According to r2SCAN+rVV10, anatase TiO2:La,Li (1 La replacing Ti, 1 interstitial Li, 8-formula-unit cell) (relaxed to zero stress, lowest-energy configuration sampled, SG P1, axes as in ideal anatase, a ≤ b) (remark: this method missed its lab check; the cell is polar, so this may be a frozen ferroelectric's response) has a soft-mode wavenumber along a of 249 cm⁻¹, a soft TO mode frequency for E ∥ b of 177 cm⁻¹, a soft-mode frequency along the c axis of 354 cm⁻¹, a soft-mode fraction of the ionic dielectric constant along a of 0.24, a soft-mode fraction of the ionic dielectric tensor component ε_ion,bb of 0.14 and a relative contribution of the soft mode to the lattice dielectric constant along c of 0.16.
At the DFT-PBEsol level, Ca-substituted perovskite SrZrO3 (2 Ca on Sr sites per 8 formula units) (stress-free crystal modeled by one SQS with P21/m symmetry, pseudocubic lattice constants a ≤ b ≤ c) (remark: the same calculation in r2SCAN+rVV10 missed its lab check) shows a soft-mode wavenumber along a of 103 cm⁻¹, a soft TO mode frequency for E ∥ b of 101 cm⁻¹, a soft-mode frequency along the c axis of 155 cm⁻¹, a soft-mode fraction of the ionic dielectric constant along a of 0.37, a soft-mode fraction of the ionic dielectric tensor component ε_ion,bb of 0.11 and a relative contribution of the soft mode to the lattice dielectric constant along c of 0.12.
According to DFT (LDA), anatase-type TiO2 with Ti-site co-doping by 1 Al and 1 P per 16 formula units (relaxed to zero stress, lowest-energy configuration sampled, SG P1, axes as in ideal anatase, a ≤ b) (remark: the same calculation in r2SCAN+rVV10 missed its lab check; the cell is polar, so this may be a frozen ferroelectric's response; one mode may be slightly unstable) has a soft-mode wavenumber along a of 449 cm⁻¹, a soft TO mode frequency for E ∥ b of 252 cm⁻¹, a soft-mode frequency along the c axis of 355 cm⁻¹, a soft-mode fraction of the ionic dielectric constant along a of 0.14, a soft-mode fraction of the ionic dielectric tensor component ε_ion,bb of 0.28 and a relative contribution of the soft mode to the lattice dielectric constant along c of 0.34.
At the r2SCAN+rVV10 level, rutile TiO2 with 1 Ti replaced by Sn in a supercell of 8 formula units (pseudomorphic (101) film on IrO2, P-1 phase, ideal rutile frame) (remark: this method missed its lab check; for one orientation of the dopants; r2SCAN+rVV10 missed a lab check of how strain shifts anatase's soft mode; undoped rutile TiO2 comes out much too soft) shows a soft-mode wavenumber along a of 20 cm⁻¹, a soft TO mode frequency for E ∥ b of 20 cm⁻¹, a soft-mode frequency along the c axis of 20 cm⁻¹, a soft-mode fraction of the ionic dielectric constant along a of 0.92, a soft-mode fraction of the ionic dielectric tensor component ε_ion,bb of 0.85 and a relative contribution of the soft mode to the lattice dielectric constant along c of 0.37.
According to DFT-PBEsol, Ruddlesden-Popper Ba3Zr2O7 ((001) film at +2% biaxial strain, space group Cmcm, the ideal Ruddlesden-Popper cell's axes a ≤ b) (remark: the same calculation in r2SCAN+rVV10 missed its lab check; r2SCAN+rVV10 missed a lab check of how strain shifts anatase's soft mode) has a soft-mode wavenumber along a of 53 cm⁻¹, a soft TO mode frequency for E ∥ b of 53 cm⁻¹, a soft-mode frequency along the c axis of 121 cm⁻¹, a soft-mode fraction of the ionic dielectric constant along a of 0.61, a soft-mode fraction of the ionic dielectric tensor component ε_ion,bb of 0.61 and a relative contribution of the soft mode to the lattice dielectric constant along c of 0.18.
According to DFT (LDA), r-TiO2 (rutile phase) ((001) thin film strained to match RuO2 in plane, space group P42/mnm, a ≤ b in the ideal rutile setting) (remark: the same calculation in r2SCAN+rVV10 missed its lab check; r2SCAN+rVV10 missed a lab check of how strain shifts anatase's soft mode; undoped rutile TiO2 comes out much too soft) has a soft-mode wavenumber along a of 151 cm⁻¹, a soft TO mode frequency for E ∥ b of 151 cm⁻¹, a soft-mode frequency along the c axis of 159 cm⁻¹, a soft-mode fraction of the ionic dielectric constant along a of 0.94, a soft-mode fraction of the ionic dielectric tensor component ε_ion,bb of 0.94 and a relative contribution of the soft mode to the lattice dielectric constant along c of 1.
At the r2SCAN+rVV10 level, perovskite KNbO3 ((001) film at +2% biaxial strain, space group Amm2, pseudocubic axes a ≤ b) (remark: this method missed its lab check; the cell is polar, so this may be a frozen ferroelectric's response; r2SCAN+rVV10 missed a lab check of how strain shifts anatase's soft mode) shows a soft-mode wavenumber along a of 287 cm⁻¹, a soft TO mode frequency for E ∥ b of 287 cm⁻¹, a soft-mode frequency along the c axis of 146 cm⁻¹, a soft-mode fraction of the ionic dielectric constant along a of 0.38, a soft-mode fraction of the ionic dielectric tensor component ε_ion,bb of 0.38 and a relative contribution of the soft mode to the lattice dielectric constant along c of 0.86.
According to DFT (LDA), Ruddlesden-Popper-type Sr5Ti4O13 ((001) film at -0.5% biaxial strain, space group Ccce, the ideal Ruddlesden-Popper cell's axes a ≤ b) (remark: the same calculation in r2SCAN+rVV10 missed its lab check; r2SCAN+rVV10 missed a lab check of how strain shifts anatase's soft mode) has a soft-mode wavenumber along a of 92 cm⁻¹, a soft TO mode frequency for E ∥ b of 92 cm⁻¹, a soft-mode frequency along the c axis of 185 cm⁻¹, a soft-mode fraction of the ionic dielectric constant along a of 0.10, a soft-mode fraction of the ionic dielectric tensor component ε_ion,bb of 0.10 and a relative contribution of the soft mode to the lattice dielectric constant along c of 0.19.
At the DFT-PBEsol level, rutile TiO2 with 2 Al_Ti and 1 V_O per 8-f.u. cell (epitaxial (110) film at a biaxial strain of +2%, most stable of the arrangements tested, Cm phase, in the ideal rutile frame with a ≤ b) (remark: the same calculation in r2SCAN+rVV10 missed its lab check; the cell is polar, so this may be a frozen ferroelectric's response; r2SCAN+rVV10 missed a lab check of how strain shifts anatase's soft mode; undoped rutile TiO2 comes out much too soft) shows a soft-mode wavenumber along a of 129 cm⁻¹, a soft TO mode frequency for E ∥ b of 129 cm⁻¹, a soft-mode frequency along the c axis of 144 cm⁻¹, a soft-mode fraction of the ionic dielectric constant along a of 0.10, a soft-mode fraction of the ionic dielectric tensor component ε_ion,bb of 0.10 and a relative contribution of the soft mode to the lattice dielectric constant along c of 0.67.
According to DFT-PBEsol, La/P co-substituted rutile TiO2 (1 La and 1 P per 8 f.u., each replacing one Ti) (energetically most favorable arrangement found, stress-free (P1), referred to the ideal rutile cell with a ≤ b) (remark: the same calculation in r2SCAN+rVV10 missed its lab check; the rutile cell is partly reconstructed; undoped rutile TiO2 comes out much too soft) has a soft-mode wavenumber along a of 73 cm⁻¹, a soft TO mode frequency for E ∥ b of 217 cm⁻¹, a soft-mode frequency along the c axis of 194 cm⁻¹, a soft-mode fraction of the ionic dielectric constant along a of 0.25, a soft-mode fraction of the ionic dielectric tensor component ε_ion,bb of 0.10 and a relative contribution of the soft mode to the lattice dielectric constant along c of 0.14.
According to DFT-PBEsol, Ba-substituted rocksalt MgO (4 Ba_Mg per 16-f.u. cell) (one quasirandom arrangement, vanishing stress tensor, sp. gr. P1, pseudocubic directions labeled so that a ≤ b ≤ c) (remark: the same calculation in r2SCAN+rVV10 missed its lab check; the rock-salt cell is probably only metastable; the rock-salt cell is partly reconstructed) has a soft-mode wavenumber along a of 63 cm⁻¹, a soft TO mode frequency for E ∥ b of 129 cm⁻¹, a soft-mode frequency along the c axis of 63 cm⁻¹, a soft-mode fraction of the ionic dielectric constant along a of 0.24, a soft-mode fraction of the ionic dielectric tensor component ε_ion,bb of 0.15 and a relative contribution of the soft mode to the lattice dielectric constant along c of 0.19.
At the DFT (LDA) level, perovskite CaTiO3 with 2 Al for Ti and 1 O vacancy in 8 formula units (lowest arrangement found, stress-free, space group P1, pseudocubic axes a ≤ b ≤ c) (remark: the same calculation in r2SCAN+rVV10 missed its lab check; the cell is polar, so this may be a frozen ferroelectric's response) shows a soft-mode wavenumber along a of 131 cm⁻¹, a soft TO mode frequency for E ∥ b of 202 cm⁻¹, a soft-mode frequency along the c axis of 57 cm⁻¹, a soft-mode fraction of the ionic dielectric constant along a of 0.12, a soft-mode fraction of the ionic dielectric tensor component ε_ion,bb of 0.12 and a relative contribution of the soft mode to the lattice dielectric constant along c of 0.27.
At the DFT-PBEsol level, Ba-substituted perovskite SrTiO3 (4 Ba on Sr sites per 8 formula units) (one quasi-random cell, (001) film clamped to the lattice of LaNiO3, space group P42mc, pseudocubic axes a ≤ b) (remark: the same calculation in r2SCAN+rVV10 missed its lab check; functionals give different forms of the perovskite cell; for one orientation of the dopants; the cell is polar, so this may be a frozen ferroelectric's response; r2SCAN+rVV10 missed a lab check of how strain shifts anatase's soft mode; omits the quantum motion that keeps real SrTiO3 non-polar) shows a soft-mode wavenumber along a of 217 cm⁻¹, a soft TO mode frequency for E ∥ b of 217 cm⁻¹, a soft-mode frequency along the c axis of 164 cm⁻¹, a soft-mode fraction of the ionic dielectric constant along a of 0.59, a soft-mode fraction of the ionic dielectric tensor component ε_ion,bb of 0.59 and a relative contribution of the soft mode to the lattice dielectric constant along c of 0.57.
According to r2SCAN+rVV10, anatase-type TiO2 with Ti-site co-doping by 1 Y and 1 P per 8 formula units (minimum-energy configuration among those tried, stress σ = 0, SG Cm, ideal anatase axes a ≤ b) (remark: this method missed its lab check; the anatase cell is partly reconstructed) has a soft-mode wavenumber along a of 318 cm⁻¹, a soft TO mode frequency for E ∥ b of 69 cm⁻¹, a soft-mode frequency along the c axis of 185 cm⁻¹, a soft-mode fraction of the ionic dielectric constant along a of 0.25, a soft-mode fraction of the ionic dielectric tensor component ε_ion,bb of 0.14 and a relative contribution of the soft mode to the lattice dielectric constant along c of 0.23.
According to DFT (LDA), perovskite-structured LaAlO3 (film orientation: (001), biaxial strain: -2%, SG: I4/mcm, axes: pseudocubic, a ≤ b) (remark: the same calculation in r2SCAN+rVV10 missed its lab check; r2SCAN+rVV10 missed a lab check of how strain shifts anatase's soft mode) has a soft-mode wavenumber along a of 199 cm⁻¹, a soft TO mode frequency for E ∥ b of 199 cm⁻¹, a soft-mode frequency along the c axis of 199 cm⁻¹, a soft-mode fraction of the ionic dielectric constant along a of 0.75, a soft-mode fraction of the ionic dielectric tensor component ε_ion,bb of 0.75 and a relative contribution of the soft mode to the lattice dielectric constant along c of 0.76.
At the r2SCAN+rVV10 level, rutile TiO2 with 1 In for Ti and 1 interstitial H in 8 formula units (lowest arrangement found, stress-free, space group P1, the ideal rutile cell's axes a ≤ b) (remark: this method missed its lab check; undoped rutile TiO2 comes out much too soft) shows a soft-mode wavenumber along a of 75 cm⁻¹, a soft TO mode frequency for E ∥ b of 75 cm⁻¹, a soft-mode frequency along the c axis of 115 cm⁻¹, a soft-mode fraction of the ionic dielectric constant along a of 0.20, a soft-mode fraction of the ionic dielectric tensor component ε_ion,bb of 0.12 and a relative contribution of the soft mode to the lattice dielectric constant along c of 0.16.